{"compound": "monoclinic HfO2", "system": "strontium–barium complex (Sr_Hf–Ba_Hf), charge -2, on the O site with 3 Hf at 2.04 to 2.14 Å, atom: Ba with 8 O at 2.35 to 3.29 Å, part of the defect", "method": "r²SCAN ΔSCF", "remark": "such values missed their lab check, which had only other elements", "Ba 3d XPS chemical shift vs. Ba on the Hf site (q = -2) [eV]": 1.19, "initial-state Ba 3d binding-energy shift with respect to the Ba_Hf defect with charge -2 [eV]": 1.24, "final-state contribution to the Ba 3d core-level shift relative to Ba on the Hf site in charge state -2 [eV]": -0.05}